Computed values

GeSiC2 (P3m1) (P3m1 order with 38% unlike pairs) was studied in HSE06@PBE, where its calculated band gap equals 3.00 eV.
Within PBE+U, Ga3Ir2Gd (Cmcm) is found to have a largest spin moment on one atom of 6.920 μB.